compound	symmetry	system	method	remark	atomic volume [A^3/atom]
Y2CAt2	P-3m1	-	rev-vdW-DF2	-	28.0
CuInSb	I4mm	-	HSE	-	21.6
Co2 I1 Li1 O6	#146	+1.5% biaxial strain in the (10-10) plane	CHGNet 0.3.0 (machine-learned potential)	doubtful: the cells may differ in a second way, such as a distortion that only some of them made, so their differences needn't come from the stated change	10.8
Li3 S3 Ta1 Te1	#160	-	MACE-MPA-0 (machine-learned potential)	-	30.6